DFT results

Mo$_3$CaLi$_4$O$_{12}$ [P2/c, #13] | DFT (r2SCAN) | atomic volume: 10.8 Å³/atom
Nb$_8$BeCa$_7$F$_{48}$ [P1, #1] | hybrid DFT (HSE06) | atomic volume: 18.9 Å³/atom